hexagonal In4Se3S in P63mc
functional: AMSET without the carriers' screening of phonons (r2SCAN's bands fitted to HSE06's, with spin-orbit coupling)
μe (AMSET, 300 K): 468 cm² V⁻¹ s⁻¹
AMSET power factor at 300 K and optimal electron doping: 3.7 μW/(cm K²)
Seebeck coefficient calculated with AMSET at 300 K and an electron concentration of 10¹⁹ cm⁻³: -98 μV K⁻¹
zT_max (n-type, 300 K, assumed κ_lat): 0.10
second-best-axis μn at 300 K computed with AMSET: 422 cm² V⁻¹ s⁻¹
intrinsic electron–polar-phonon scattering rate at 300 K: 23.4 per ps

Cd2AuGaTe4 in I-42m, temperature: 300, bands: hse06, carriers: electrons, doping: 19
functional: AMSET without the carriers' screening of phonons (r2SCAN's bands fitted to HSE06's, with spin-orbit coupling)
μe (AMSET, 300 K): 1440 cm² V⁻¹ s⁻¹
second-best-axis μn at 300 K computed with AMSET: 1374 cm² V⁻¹ s⁻¹
Fröhlich scattering fraction for electrons in the impurity-free crystal at 300 K: 97 %
intrinsic electron–polar-phonon scattering rate at 300 K: 16.0 per ps
electron drift mobility μ computed using AMSET at a carrier density of 10¹⁹ cm⁻³ and 300 K: 615 cm² V⁻¹ s⁻¹
electrical conductivity at an electron concentration of 10¹⁹ cm⁻³ and 300 K (AMSET): 985 S/cm